Computed values

At the r2SCAN level, a (111)-oriented Ir₃Ru surface in Pm3̄m (8.8 Å film) shows a surface energy of 2.58 J/m². At the r2SCAN level, a (101̄1)-oriented Mo₃N₂ surface in R3̄m (7.3 Å film) shows a surface energy of 2.68 J/m². At the HSE06 level, a (110)-oriented Hf₃MgN surface in Cmcm (6.3 Å film) (remark: doubtful: it includes the strain energy of another functional's geometry) shows a surface energy of 2.18 J/m². At the SOGGA level, the (100) surface of SrMg2PtIn in I4mm (6.6 Å film) (remark: doubtful: it includes the strain energy of another functional's geometry) shows a surface energy of 0.89 J/m². According to PBEsol, a (100)-oriented BiBa₄I₅ surface in Immm (5.2 Å film) has a surface energy of 0.29 J/m². At the LDA level, a (110)-oriented tetragonal GeP surface (10.0 Å film) (remark: doubtful: it includes the strain energy of another functional's geometry) shows a surface energy of 0.72 J/m². At the LDA level, the (100) surface of Pd2Ge in I4/mmm (13.9 Å film) (remark: doubtful: it includes the strain energy of another functional's geometry) shows a surface energy of 1.42 J/m². According to LDA, a (110)-oriented Al₂FeMn surface in Fm3̄m (8.2 Å film) (remark: doubtful: it includes the strain energy of another functional's geometry) has a surface energy of 2.20 J/m². According to LDA, a (010)-oriented Zr₂S₃ surface in C2/m (16.1 Å film) (remark: doubtful: it includes the strain energy of another functional's geometry) has a surface energy of 0.89 J/m². According to HSE06, a (001)-oriented Ca₂GeS₄ surface in Fddd (3.8 Å film) has a surface energy of 0.41 J/m². According to r2SCAN, a (100)-oriented Nb₂TaSi₂ surface in P4/mbm (10.0 Å film) has a surface energy of 2.60 J/m². According to HISS, a (110)-oriented AgPdSr₂ surface in Fm3̄m (10.6 Å film) (remark: doubtful: it includes the strain energy of another functional's geometry) has a surface energy of 0.47 J/m².